First-principles data

Calculations on Cs2Se2 (space group #55) with r²SCAN+rVV10 yield a Cs 5p electron count per atom (filled states) of 6.0, an occupied Cs 5p band center relative to the valence band maximum of -8.78 eV, a Se 4p electron count per atom (filled states) of 4.8 and an occupied Se 4p band center relative to the valence band maximum of -1.91 eV.